r²SCAN predicts that Pd6GaGe (P4/mmm) has a magnitude of e²qQ/h at the Ge site of 0.547 MHz and a highest-frequency Ge NQR line of 0.091 MHz.

r²SCAN predicts that PdAu2Zn (P4/mmm) has a magnitude of e²qQ/h at the Zn site of 3.13 MHz and a highest-frequency Zn NQR line of 0.939 MHz.

r²SCAN gives YbTiSbO6 (P312) a magnitude of e²qQ/h at the Sb site of 37.7 MHz, a highest-frequency Sb NQR line of 11.3 MHz, a principal EFG component V_zz at the O site of 6.45 ×10²¹ V/m², an EFG asymmetry parameter η at the O site of 0.62, a magnitude of e²qQ/h at the O site of 3.99 MHz and a highest-frequency O NQR line of 1.13 MHz.

r²SCAN predicts that rammelsbergite (NiAs2) has a magnitude of e²qQ/h at the As site of 52.9 MHz and a highest-frequency As NQR line of 27.1 MHz.

r²SCAN predicts that BaBiGaO4 (P2_1/m) has a magnitude of e²qQ/h at the Bi site of 602 MHz, a highest-frequency Bi NQR line of 100 MHz, a principal EFG component V_zz at the Ga site of -5.42 ×10²¹ V/m², an EFG asymmetry parameter η at the Ga site of 0.14, a magnitude of e²qQ/h at the Ga site of 22.4 MHz and a highest-frequency Ga NQR line of 11.2 MHz.

r²SCAN gives LaMg2InSn (Cmcm) a magnitude of e²qQ/h at the Mg site of 1.94 MHz, a highest-frequency Mg NQR line of 0.568 MHz, a principal EFG component V_zz at the In site of 10.6 ×10²¹ V/m², an EFG asymmetry parameter η at the In site of 0.63, a magnitude of e²qQ/h at the In site of 197 MHz and a highest-frequency In NQR line of 31.7 MHz.

r2SCAN+rVV10 gives Cs2AgLaI6 (P-3m1) a magnitude of e²qQ/h at the I site of 159 MHz and a highest-frequency I NQR line of 42.9 MHz.

r²SCAN predicts that Gd3Mg3TlIn2 (P-62m) has a magnitude of e²qQ/h at the In site of 161 MHz and a highest-frequency In NQR line of 26.8 MHz.

r²SCAN gives Ti8AlBi2 (C2/m) a magnitude of e²qQ/h at the Bi site of 169 MHz and a highest-frequency Bi NQR line of 28.1 MHz.

r2SCAN+rVV10 gives CsTl2NbS4 (I-42m) a magnitude of e²qQ/h at the S site of 4.04 MHz and a highest-frequency S NQR line of 2.28 MHz.

r²SCAN predicts that Mg2Co3MnS8 (R-3m) has a magnitude of e²qQ/h at the Co site of 20.3 MHz, a highest-frequency Co NQR line of 4.23 MHz, a principal EFG component V_zz at the Mn site of -1.83 ×10²¹ V/m², an EFG asymmetry parameter η at the Mn site of 0.00, a magnitude of e²qQ/h at the Mn site of 14.6 MHz and a highest-frequency Mn NQR line of 4.38 MHz.

r2SCAN+rVV10 predicts that K2NaYBr6 (P2_1/c) has a magnitude of e²qQ/h at the Na site of 0.420 MHz, a highest-frequency Na NQR line of 0.229 MHz, a principal EFG component V_zz at the Y site of 0.82 ×10²¹ V/m² and an EFG asymmetry parameter η at the Y site of 0.42.

r2SCAN+rVV10 predicts that Ba2IrZnN (P4/mmm) has a magnitude of e²qQ/h at the Zn site of 12.7 MHz, a highest-frequency Zn NQR line of 3.81 MHz, a principal EFG component V_zz at the N site of -4.29 ×10²¹ V/m², an EFG asymmetry parameter η at the N site of 0.00, a magnitude of e²qQ/h at the N site of 2.12 MHz and a highest-frequency N NQR line of 1.59 MHz.

r²SCAN predicts that KAcCr2O8 (P-3m1) has a magnitude of e²qQ/h at the Cr site of 3.44 MHz, a highest-frequency Cr NQR line of 1.72 MHz, a principal EFG component V_zz at the Ac site of -39.1 ×10²¹ V/m² and an EFG asymmetry parameter η at the Ac site of 0.00.

r²SCAN gives CaPd4In3 (P4/mmm) a magnitude of e²qQ/h at the Pd site of 31.6 MHz and a highest-frequency Pd NQR line of 8.90 MHz.

r²SCAN predicts that ordered Ta0.5Nb2.5Sb (P-4m2) has a magnitude of e²qQ/h at the Sb site of 12.0 MHz and a highest-frequency Sb NQR line of 3.24 MHz.